{"compound": "BaCuLaS3", "space_group": "Pnma", "method": "r²SCAN+rVV10", "Cu 3d-band center vs. VBM (occupied states) [eV]": -1.79, "number of electrons in occupied 3p states per S atom": 5.0, "S 3p-band center vs. VBM (occupied states) [eV]": -2.73}
{"compound": "KTl2I3", "space_group": "Immm", "method": "r²SCAN+rVV10", "I 5p-band center vs. VBM (occupied states) [eV]": -1.51}
{"compound": "Cl9Cs3Ge2Sr", "space_group": "P-3m1", "method": "r²SCAN+rVV10", "Cl 3p-band center vs. VBM (occupied states) [eV]": -3.02}
{"compound": "Ba2Li3S6U", "space_group": "C2/m", "method": "r²SCAN+rVV10", "S 3p-band center vs. VBM (occupied states) [eV]": -1.92}
{"compound": "Cr4InNiS8", "space_group": "F-43m", "method": "r2SCAN", "Cr 3d-band center vs. VBM (occupied states) [eV]": -2.64, "number of electrons in occupied 3p states per S atom": 4.7, "S 3p-band center vs. VBM (occupied states) [eV]": -3.75}
{"compound": "Cs3PaS8", "space_group": "I-42m", "method": "r²SCAN+rVV10", "S 3p-band center vs. VBM (occupied states) [eV]": -2.69}
{"compound": "CsMgPuTe3", "space_group": "Cmcm", "method": "r²SCAN+rVV10", "Te 5s-band center vs. VBM (occupied states) [eV]": -10.59, "number of electrons in occupied 5p states per Te atom": 4.8, "Te 5p-band center vs. VBM (occupied states) [eV]": -2.07}
{"compound": "Ba2GaLiS4", "space_group": "P2_1/m", "method": "r²SCAN+rVV10", "S 3p-band center vs. VBM (occupied states) [eV]": -1.64}
{"compound": "KSnVTe4", "space_group": "Pm", "method": "r²SCAN+rVV10", "V 3d-band center vs. VBM (occupied states) [eV]": -1.40, "number of electrons in occupied 5s states per Te atom": 1.8, "Te 5s-band center vs. VBM (occupied states) [eV]": -10.86, "number of electrons in occupied 5p states per Te atom": 4.5, "Te 5p-band center vs. VBM (occupied states) [eV]": -2.27}
{"compound": "chalcopyrite As2BeSn", "method": "r2SCAN", "As 4p-band center vs. VBM (occupied states) [eV]": -3.00}
{"compound": "Na2Ag2ThSe4", "space_group": "C2/m", "method": "r²SCAN+rVV10", "Se 4p-band center vs. VBM (occupied states) [eV]": -2.37}
{"compound": "Fr2SnSeS2", "space_group": "C2/m", "method": "r²SCAN+rVV10", "S 3p-band center vs. VBM (occupied states) [eV]": -1.51}